{"compound": "vacancy on the C sublattice near the nitrided SiO2/4H-SiC interface on the polar faces", "system": "6.4 Å into the 4H-SiC from interface 1, the Si face, (0001), of 4H-SiC against nitrided SiO2, at a site bonded to 4 Si", "method": "HISS", "remark": "one site in one model; the same calculation in HSE06 missed its lab check", "effective U for charge state +1 [eV]": 0.09, "effective U for charge state 0 [eV]": 1.28, "effective U for charge state -1 [eV]": 0.15}